## ferroelectric Pca2_1 Hf$_{0.5}$Zr$_{0.5}$O$_{2}$(001) film sandwiched between W(110) electrodes under short-circuit conditions, 8 cation planes thick, ordered alloy, bcc W strained to fit the film, abrupt single-domain model, polarization counted from cubic fluorite, with 1/6 O removed for each outermost cation at its top interface, polarized toward the top interface
LDA on r2SCAN+rVV10 geometries results
remark: not checked against measurements
top-contact Schottky barrier for electrons minus that of the stoichiometric contact: -0.14 eV

## a shorted capacitor of tetragonal (P4mm) BaTiO3 (001) between SrO-ended SrRuO3(001) electrodes, 17 cation planes thick, ending in TiO2, cubic perovskite SrRuO3 strained to fit the film, abrupt single-domain model, with Zr in place of all the outermost cations at its top interface, polarized toward the top interface
PBEsol on r2SCAN+rVV10 geometries results
remark: not checked against measurements
top-contact Schottky barrier for electrons minus that of the stoichiometric contact: 0.19 eV

## short-circuited Pt(001)/PbTiO$_{3}$(001)/Pt(001) capacitor with a tetragonal P4mm film, 17 cation planes thick, ending in TiO2, fcc Pt strained to fit the film, abrupt single-domain model, with Nb in place of all the outermost cations at its top interface, polarized toward the top interface
TASK on r2SCAN+rVV10 geometries results
remark: not checked against measurements
top-contact Schottky barrier for electrons minus that of the stoichiometric contact: 0.48 eV

## a shorted capacitor of polar (Pca21) Hf0.5Zr0.5O2 (001) between Ti-ended TiN(111) electrodes, 8 cation planes thick, ordered alloy, rock-salt TiN strained to fit the film, abrupt single-domain model, polarization counted from cubic fluorite, with 1 O removed for each outermost cation at its top interface, polarized toward the top interface
r2SCAN+rVV10 results
remark: not checked against measurements; a band edge is near the Fermi level in r2SCAN+rVV10, so carriers may spill into the film; the reference film became distorted at an interface
top-contact Schottky barrier for electrons minus that of the stoichiometric contact: -0.36 eV

## a shorted capacitor of polar (Pca21) Hf0.5Zr0.5O2 (111) between Ru(0001) electrodes, 6 cation planes thick, ordered alloy, hcp Ru strained to fit the film, abrupt single-domain model, polarization counted from cubic fluorite, with La in place of all the outermost cations and 1/2 O removed for each outermost cation at its top interface, polarized toward the top interface
r2SCAN+rVV10 results
remark: not checked against measurements
top-contact Schottky barrier for electrons minus that of the stoichiometric contact: 0.17 eV